Simulation summary

potassium lithium cobalt hydride (K2LiCoH6) (space group P-3m1)
functional: r2SCAN meta-GGA
band gap pressure coefficient: 62.0 meV/GPa
calculated slope of E_g versus the natural logarithm of volume: -1.24 eV
calculated logarithmic volume derivative of the minimum direct bandgap: -1.27 eV
bulk modulus B: 20.0 GPa